DFT results

- trigonal NiPtBi2 intermetallic [No. 164]: PBEsol formation energy -0.16 eV per atom
- TiMo2 intermetallic, film with its surfaces parallel to the (110) planes, about 11 Å thick: HSE12s+SOC E_vac − E_F 4.61 eV
- BaGa2Ge2 [Cmcm], (010) surface, 10.7 Å film: r²SCAN surface energy γ 0.73 J m⁻²
- Ni7Si3 [C2/m]: PBEsol density of states within about 0.2 eV of the Fermi energy 0.525 states/eV per atom